First-principles data

Task: estimate the HSE06 hybrid DFT result for a threefold-coordinated C atom (Si_3≡C•) near the interface of SiO₂ on polar 4H-SiC faces (0.8 Å into the 4H-SiC from interface 2, the C face, (000-1), of 4H-SiC against SiO2, total charge 0, reaction: C• + H2S → C-SH + H) (remark: one path at one site in one model; the bonds that change differ from those named; the end is hardly a minimum; not checked against measurements).
Answer: final-state energy on the reaction path, measured from the unreacted neutral dangling bond and isolated H₂S 2.70 eV